Calculated properties

[LAK on r²SCAN geometries] amorphous InGaZnO4 of low density (5.53 g/cm³), O atom (bonded to 1 Ga and 3 Zn; 3.34 Å from the defect) at an O vacancy with one H 3.2 Å away (charge -1; as H on metal; the missing O was bonded to 3 In and 1 Ga; the metals nearest to the vacant site are Zn at 1.4 Å, In at 1.8 Å, In at 2.3 Å, Ga at 3.0 Å and Ga at 3.5 Å) (remark: such values missed their lab check; a learned potential made the glass; metals trap two of the electrons, and in HSE06 such forms are almost never as stable as charge +1; includes a lasting rearrangement of the glass): ¹⁷O quadrupolar coupling constant C_Q = 2.69 MHz
[r²SCAN+rVV10] Ir(111) with no preadsorbed species, band of the bend of CH bonded to two C, Ir and Pt (mixed with the C-C stretch of CH bonded to two C, Ir and Pt; C-C stretch of C bonded to three C and Pt; the highest in wavenumber of 5 such; one mode per cell) at the reacting site after the step Pt(MeCp)Me3 → C9H15Pt* + H* (Pt(MeCp)Me3 dissociates at a C-H bond of the ring's methyl), cell area 1.0 nm² (remark: not checked against measurements; the product may have lower forms): absolute IR intensity A per cell (E-field perpendicular to the surface) = 0.0 km/mol
[HSE06 on r²SCAN+rVV10 geometries] wurtzite AlN co-doped with Zn (16.7% of cation sites) and Zr (16.7% of cation sites), (0001) film, biaxial strain ε = +1%, one Al32Zn8Zr8N48 quasirandom cell, lowest-lying unconstrained +P to −P path found, 48 f.u. (remark: not checked against measurements): polarization switching barrier = 65.7 meV per formula unit
[r²SCAN+rVV10//rev-vdW-DF2] reaction Zr(CH3)2Cp2(g) + 3 SiH2I2(g) → ZrSi2(s) + CpH(g) + SiI4(g) + 7/2 C2H4(g) + 2 HI(g) (remark: this method missed its lab check, putting depositions too far uphill): reaction energy without zero-point or thermal corrections = 2.82 eV, free energy of reaction, ΔGr, at 200 °C and a partial pressure of 1 bar for each gas = 0.66 eV, free energy of reaction, ΔGr, at 300 °C and a partial pressure of 1 bar for each gas = 0.20 eV, free energy of reaction, ΔGr, at 400 °C and a partial pressure of 1 bar for each gas = -0.25 eV
[DFT (r2SCAN)] CuAu-I ordered In0.5Ga0.5As [P-4m2], H_i-S_As associate, In and Ga in alternate (001) planes (the real alloy is mostly random), charge 0, Cs symmetry, local vibrational mode: the 5th highest of 5 (remark: may lie within the host's longitudinal optical band): KE(defect S)/KE(mode) = 0.82, fractional contribution to the mode's kinetic energy from the larger contributor of 2 indium atoms 2.56 Å from the defect's sulfur = 0.05, fractional contribution to the mode's kinetic energy from the smaller contributor of 2 indium atoms 2.56 Å from the defect's sulfur = 0.04, tilt of the defect S atom's oscillation direction away from the c-axis = 88 °
[LAK on r²SCAN geometries] amorphous In-Ga-Zn-O (In:Ga:Zn = 2:1:2), O atom (bonded to 1 Ga and 3 Zn; 3.97 Å from the defect) at an O vacancy holding one H (charge +1; as H on metal; the missing O was bonded to 1 In and 3 Zn; nearest metals Zn at 1.9 Å, Zn at 2.3 Å, Zn at 2.5 Å, In at 2.8 Å and Zn at 3.8 Å) (remark: such values missed their lab check; a learned potential made the glass): ¹⁷O quadrupolar coupling constant C_Q = 1.52 MHz
[TASK] V_O with 2 N substituting for 2 adjacent O, near the amorphous Al2O3/amorphous InGaZnO4 interface, 0.2 Å deep in a-InGaZnO4, measured from interface 1 (remark: one site in one model; involves a charge at which two N have bonded as N2 or its anion; the defect moves or rebonds away from this site; includes a wider rearrangement of the stack; an unsure charge correction; the same calculation in HSE06 missed its lab check): Et − Ev (+3/0), a-InGaZnO4 = 1.81 eV
[HSE06 on r²SCAN geometries] amorphous oxide of In and Ga in the atomic ratio 3:1, O atom (bonded to 4 In; 2.39 Å from the defect) at an O vacancy with one H 3.2 Å away (charge -1; as H on metal; the missing O was bonded to 4 In; the metals nearest to the vacant site are In at 1.8 Å, In at 1.8 Å, In at 2.4 Å, In at 3.8 Å and In at 3.8 Å) (remark: such values missed their lab check; a learned potential made the glass; metals trap two of the electrons, and in HSE06 such forms are almost never as stable as charge +1): ¹⁷O quadrupolar coupling constant C_Q = -2.79 MHz
[DFT-PBEsol] Q³ α-cristobalite SiO2(101) surface (4.9 SiOH nm⁻²), band of the O-H stretch of OH bonded to Si (one mode per cell) at the reacting site after the step O-H* + SiH2I2 → O-SiH2I* + HI, cell area 1.6 nm² (remark: not checked against measurements; the product may have lower forms; rough, from few k-points): IIR per cell (in-plane, x + y) = 1.8 km/mol
[r²SCAN on r²SCAN+rVV10 geometries] bare (0001)-oriented cobalt surface, surface Co atom (bonded to 9 Co, and to O and C of the adsorbate; 0.1 Å above the adsorbate-free surface's top heavy atom; one of 3 alike) beside intact adsorbed W(CO)6, coverage 1.19 × 10¹⁴ cm⁻² (remark: at best metastable, as a reacted form is lower): Bader atomic charge q(Co) in the electronic ground state = 0.17 e, net Bader charge of the core-ionized cobalt atom, core-hole charge included = 0.04 e, local spin magnetic moment on Co in the ground state = 1.83 μB, m_spin at the Co site (core hole present) = 0.50 μB
[CCSD(T)//ωB97X-D3(BJ)] gas-phase dissociative electron attachment e⁻ + ZnMe(tBu) → ZnMe + tBu⁻ (remark: not checked against measurements): thermochemical threshold at 0 K = 2.81 eV
[PBE0-D3(BJ)/SMD//B3LYP-D4] F⁻-induced Si–O bond scission in the SiO2 model cluster SiF3-OSiH3 in water, 3 extra explicit H2O, [etchant] = 1 M, associative pathway (remark: this method missed its lab check): free energy of activation ΔG_act (25 °C, max. rise from reactants or any prior minimum) = 36.9 kJ mol⁻¹, log₁₀(k_TST/s⁻¹) per bond (25 °C, [etchant] = 1 M) = 6.3
[TASK on r²SCAN geometries] heavily doped SiGe (F-43m) with 1.56% substitution of Si by Cd ([Cd] = 3.7×10²⁰ cm⁻³), ordered alloy phase, periodic dopants in the neutral charge state, undoped r2SCAN lattice vectors, spin-orbit effects omitted (remark: not checked against measurements; its carriers are neither clearly free nor bound): CBM energy of the doped crystal relative to the pristine CBM, after alignment at the host cores = 0.037 eV, Bloch spectral weight of the CB edge = 98 %, Cd character at the bottom of the conduction band = 0.3 %, energy of the minority-spin conduction band edge relative to the majority-spin edge = 0.003 eV
[RPBE//rev-vdW-DF2] CO(ads) on NiSi2(111) with Si termination and a precoverage of 10.4 Si/nm², surface cell area 1.15 nm² (remark: the same calculation in rev-vdW-DF2 missed its lab check on clean surfaces): adsorption energy (negative values indicate binding) = 0.20 eV
[RPBE on rescaled r²SCAN geometries (VASP)] Ag [Fm-3m], Hf_Ag at the (111) CTB (remark: not checked against measurements): segregation energy at the site closest to the fault plane (negative = bound) = 0.017 eV, segregation energy at the lowest-energy site near the fault (negative = bound) = -0.003 eV
[DFT (r2SCAN)] threefold-coordinated Si atom with one dangling bond and three Si neighbours, near the interface between Al2O3 and Si(001), 0.5 Å into the Si from interface 2, the lower (001) face of Si against Al2O3, total charge -1, reaction: Si-H + H in a bond of the channel → bare Si + H2 (remark: one path at one site in one model; the bonds that change differ from those named; the same calculation in HSE06 missed its lab check): activation barrier in the forward direction = 1.03 eV, reverse barrier = 1.04 eV, reaction energy, ΔE = -0.01 eV